DFT results

Within r2SCAN+rVV10, Cl adsorbed on clean diamond C(100)-2×1 with unbuckled dimers, 15.8 atoms/nm² (cell area 1.01 nm²) (remark: a rebuilt layer, which a real surface needn't reach; from a provisional projection; r2SCAN+rVV10's magnetism here may be an artefact) is found to have a mean ICOHP of the intact C–C back bonds before modification, for surface C bonded to 1 Cl of the added atoms of -11.30 eV and an average back-bond ICOHP to C after surface modification (unbroken bonds, surface C with 1 added Cl) of -10.83 eV.